Computed values

Within r2SCAN and r2SCAN+rVV10, UH₁₂C₈O₆ (P-1) is found to have a static dielectric constant of 4.2.
Within r2SCAN meta-GGA, BaYGe<sub>4</sub>N<sub>7</sub> (#186) is found to have a piezoelectric stress coefficient e<sub>33</sub> maximized over crystal orientation of 0.35 C/m2, a maximum longitudinal piezoelectric strain coefficient of 1.7 pC/N, a max. piezo charge constant d (shear mode) of 2.2 pC/N, a magnitude of the hydrostatic piezoelectric coefficient d<sub>h</sub> of 0.2 pC/N, a maximum longitudinal g coefficient of 13.2 mV m/N and a largest squared thickness coupling factor of 0.3 %.
P-type transport in aluminum orthovanadate (#12) was studied in r2SCAN with spin–orbit coupling, where its Seebeck coefficient at 900 K and a carrier concentration of 1e+18 cm⁻³ equals 875 uV/K, its Seebeck coefficient at 900 K and a carrier concentration of 1e+19 cm⁻³ equals 677 uV/K, its Seebeck coefficient at 900 K and a carrier concentration of 1e+20 cm⁻³ equals 479 uV/K and its Seebeck coefficient at 900 K and a carrier concentration of 1e+21 cm⁻³ equals 281 uV/K.
Sr2CrNbO6 (Fm-3m) was studied in r2SCAN+U, where its energy above the convex hull equals 0.0 meV per atom and its density ρ equals 5.63 g/cm³.